formula; case; functional; remark; result
α-cristobalite SiO2(101) with 4.9 single silanols per nm²; "band of the O-H stretch of hydrogen-bonded OH bonded to Si (the higher in wavenumber of 2 such; one mode per cell) at the reacting site before the step O-Mo(NMe2)3* → O-MoH(NMe2)2* + MeN=CH2 (earlier: Mo(NMe2)4 binds at O-H and loses NMe2 as HNMe2), 1.6 nm² cell"; rev-vdW-DF2; such values missed their lab check in r2SCAN+rVV10; harmonic wavenumber 3358 cm-1
monoclinic hafnium dioxide; Ta-Sn pair (TaHf–SnHf), charge 0, spin 1/2, about C1 symmetry, nucleus: O with 3 Hf at 2.14 to 2.21 Å and 1 Sn at 2.21 Å, 2.21 Å from the atom with the most spin; DD-PBE0 on HSE06 geometries; this charge is never the stable one; "isotropic ¹⁷O hyperfine coupling a -83.2 MHz; axial ¹⁷O hyperfine coupling b (A∥ = a + 2b) -10.7 MHz; quadrupole coupling eQVzz/h of ¹⁷O -1.45 MHz; net spin on the atom (in its Voronoi cell) 0.077 electrons"